Calculated properties

Nb2WMo2 [C2/m] (+2.4% uniaxial strain along [010]) was studied in PET-MAD-S 1.6 (machine-learned potential), where its volume equals 17 Å³/atom.